Computed values

formula  case  method  remark  result
In-Ga-Zn oxide (amorphous, 2:1:1 metal atomic ratio)  O atom (bonded to 3 Ga; 3.30 Å from the defect) at an O vacancy holding one H (charge -1; as H on metal; the missing O was bonded to 1 Ga and 2 Zn; nearest metals Zn at 1.6 Å, Ga at 1.6 Å, Zn at 2.2 Å, Zn at 2.6 Å and In at 3.3 Å)  LAK on r2SCAN geometries  such values missed their lab check; a learned potential made the glass; the structure isn't a minimum in HSE06; it may ionize in a larger cell; metals trap two of the electrons, and in HSE06 such forms are almost never as stable as charge +1  quadrupole coupling C_Q of ¹⁷O 4.01 MHz
amorphous InGaZnO$_4$ with a low mass density of 5.24 g cm⁻³  O atom (bonded to 2 In and 2 Zn at 1.89 to 2.38 Å), quenched structure 3, no defects  r2SCAN with semicore states  such values missed their lab check; a learned potential made the glass  quadrupole coupling C_Q of ¹⁷O -2.20 MHz
amorphous In-Zn-O with In:Zn = 1:1  O atom (bonded to 3 In and 1 Zn; 3.81 Å from the defect) at an O vacancy (charge +2; the missing O was bonded to 3 In and 1 Zn; nearest metals Zn at 2.1 Å, In at 2.2 Å, In at 2.5 Å, In at 2.7 Å and Zn at 3.4 Å)  HSE06 on r2SCAN geometries  such values missed their lab check; a learned potential made the glass  quadrupole coupling C_Q of ¹⁷O -2.04 MHz
amorphous In-Ga-Zn oxide (In:Ga:Zn = 3:1:2)  O atom (bonded to 1 In, 1 Ga and 2 Zn at 1.91 to 2.11 Å), defect-free, quenched sample 1  r2SCAN meta-GGA  such values missed their lab check; a learned potential made the glass  quadrupole coupling C_Q of ¹⁷O 1.69 MHz; field-gradient asymmetry η 0.57